First-principles data

Calculations on an O atom (bonded to 3 In; 3.02 Å from the defect) at an O vacancy holding two H (charge 0; as two H on metals; the missing O was bonded to 1 In, 1 Ga and 1 Zn; nearest metals Ga at 1.9 Å, Zn at 2.3 Å, In at 2.5 Å, Ga at 2.8 Å and Ga at 3.1 Å) in amorphous InGaZnO4 with r2SCAN (remark: not checked against measurements; a learned potential made the glass; includes a lasting rearrangement of the glass; with the core hole its sign may differ) yield an initial-state O 1s binding-energy shift (relative to its element's mean in the defect-free film) of -0.91 eV and an initial-state O 1s binding-energy shift (relative to the same atom without the defect) of -0.03 eV.